Calculated properties

With optB88-vdW, we obtain for BiSbSeTe2 [R3m] an elastic constant C33 of 33.51 GPa and an elastic constant C44 of 18.13 GPa.

With PBE, we obtain for P at the As position (next to 4 Cu and 5 Mn) in As2CuMn3 [P4mm] (P doping level: 25%) an average DOS within approximately ±0.4 eV of the Fermi level of 0.598 states/eV per atom, a degree of spin polarisation around EF of -30.83 %, a net spin magnetisation per cell of 13.06 μB and a largest atomic spin magnetic moment of 3.071 μB.